Computed values

[rev-vdW-DF2] β-Si3N4(0001) with 6.0 NH2/nm² and 6.0 NH/nm², band of the symmetric N-H stretch of NH2 bonded to Si (one mode per cell) at the reacting site after the step N-HfCl(NH2)2* + NH3 → N-Hf(NH2)3* + HCl (earlier: HfCl4 binds at N-H and loses Cl as HCl, then NH3 replaces the grafted group's Cl with NH2, releasing HCl (twice)), 1.5 nm² cell (remark: the product may have lower forms): average interatomic distance in the bonds that stretch = 1.024 angstrom
[rev-vdW-DF2] hydroxylated α-cristobalite SiO2(101) (single silanols, 4.9 OH/nm²), band of the O-H stretch of OH bonded to Si (one mode per cell) at the reacting site before the step In-O-H* + HfCl4 → In-O-HfCl3* + HCl (earlier: InMe3 binds at O-H and loses Me as CH4, then H2O replaces the grafted group's Me with OH, releasing CH4 (twice)), 1.6 nm² cell: average interatomic distance in the bonds that stretch = 0.973 angstrom